Calculated properties

At the HSEsol level, SrAlSiH(11-20) surface [P3m1, No. 156] (t_film = 8.4 Å) shows an electron affinity of 3.23 eV.

At the HSE06 hybrid DFT level, Sc3Cu6Ga5 [C2/m, No. 12] shows a density of states within about 0.4 eV of the Fermi level of 0.388 states/eV per atom.

According to r2SCAN meta-GGA, Sc4Tl3InSe8 [R-3m] (remark: doubtful) has a mean electron mass of 0.84 m_e.

According to HSE06 hybrid DFT, a neutral N vacancy in AgNO3 [R-3c] (30-atom cell) has a calculated widest gap near the Fermi level of 2.798 eV, a calculated gap between filled and empty levels of 2.798 eV, a net spin moment of the cell of 1 μB and a largest spin moment on one atom of 0.326 μB.

According to HISS, Rh15Ir2Pt19 [Cm, No. 8] (dopants on nearby sites) has a density of states within about 0.4 eV of the Fermi level of 0.990 states/eV per atom.

According to DFT (PBEsol), Mg substituting for Al in In2AlSb3 [Cmc21] (1 in 4) has a density of states within about 0.4 eV of the Fermi level of 0.341 states/eV per atom.

At the DFT (PBEsol) level, a substitutional iron impurity at the cobalt site (12-fold site) in La2YCo9 [C2/m, No. 12] (1-in-27 replacement) shows a lattice constant a of 8.530 Å, a lattice constant b of 4.914 Å, a lattice constant c of 8.699 Å, a mean distance from the doped site to its 12 nearest neighbours of 2.765 Å and a change in volume per atom of 0.269 %.

At the HSE06 hybrid DFT level, a substitutional cadmium impurity at the lithium site in LiLa2AuO2Se2 [P-4m2, No. 115] (1-in-4 replacement) (remark: doubtful: it includes the strain energy of another functional's geometry) shows a substitution energy of 3.04 eV.

According to r2SCAN+D3(BJ)+SOC, PtCu3(100) surface [I4/mmm, No. 139] (t_film = 9.3 Å) has a work function of 4.85 eV.

According to HSE06 hybrid DFT, a substitutional iron impurity at the manganese site in CsCl-type MnPd (1-in-16 replacement) has a substitution energy of 0.98 eV.

At the HSE06 hybrid DFT level, K2LiAgTiS4 [P1] (remark: doubtful: it includes the strain energy of another functional's geometry) shows an energy of mixing from K2Ag2TiS4 and K2Li2TiS4 in the P1 structure of 6.119 meV/atom.

According to r2SCAN+SOC, the (11-20) surface of PtSbSe [P3m1] (15.5 Å film) has a work function of 5.00 eV.

According to r2SCAN meta-GGA, a substitutional tellurium impurity at the chlorine site in Ag2ClF2 [Fddd, No. 70] (1-in-6 replacement) has a density of states within about 0.4 eV of the Fermi level of 0.489 states/eV per atom.

At the EAM (force field) level, Ta3TiMo2Pt2 [I4mm, No. 107] shows a bulk modulus of 195 GPa.

According to r2SCAN+SOC, the (0001) surface of La2Pd6B [R-3m] (20.5 Å film) has a density of states within about 0.2 eV of the Fermi level of 0.326 states/eV per atom.

At the DFT (PBEsol) level, CoAuIn [P3m1, No. 156] shows a volume of 15.8 Å³/atom.

According to DFT (PBEsol), kesterite Cu2ZnSiS4 [I-4] has a hole mass (harmonic mean over directions) of 0.904 m_e.

At the HSE06 hybrid DFT level, a neutral rhodium interstitial in Mg2RhAl4Ge2 [C2/m, No. 12] (36-atom host supercell, chemical potentials taken from the elemental phases) (remark: doubtful: it includes the strain energy of another functional's geometry) shows a defect formation energy of -1.87 eV.

According to DFT (PBEsol), a substitutional sodium impurity at the hafnium site in HfZr3Bi4 [Pmmn, No. 59] (1-in-4 replacement) has a substitution energy of 0.88 eV.

According to PET-OMat-S (machine-learned potential), Sc2Hf2CoIrCu2 [P-4m2, No. 115] has an energy of mixing from ScHfIrCu and ScHfCoCu in the F-43m structure of 2.412 meV/atom.

At the DFT (PBEsol) level, ErCuSi [P63/mmc] (remark: doubtful) shows a density of states within about 0.4 eV of the Fermi level of 1.689 states/eV per atom.

At the r2SCAN meta-GGA level, a neutral vacant nitrogen site (site 3 of 5) in Hf5TiCN5 [Pm, No. 6] (cell size N_atoms = 24) shows a density of states within about 0.4 eV of the Fermi level of 0.298 states/eV per atom.

According to PET-MAD-S 1.6 (machine-learned potential), Al5N3As2 [C2, No. 5] has a transverse speed of sound in a polycrystal of 4.493 km/s and an elastic Debye temperature of 612.7 K.

According to BLYP, Ca2MgRh3 [P6_3/mmc, No. 194] (remark: doubtful: it includes the strain energy of another functional's geometry) has an energy of formation of -0.62 eV/atom.